First-principles data

Q: What does optB88-vdW give for Si5C [No. 69]?
A: The DOS near EF (about ±0.4 eV) is 0.135 states/eV per atom.

Q: What does HSE06 give for NbMoSe4 [No. 164]?
A: The DOS near EF (about ±0.4 eV) is 0.308 states/eV per atom.

Q: What does optB88-vdW give for niobium(IV) selenide [No. 194]?
A: The DOS near EF (about ±0.4 eV) is 0.629 states/eV per atom.

Task: estimate the HSE06 result for Pt5Al7 [No. 38] (at the lattice parameters of Ag5Al7).
Answer: DOS near EF (about ±0.4 eV) 0.326 states/eV per atom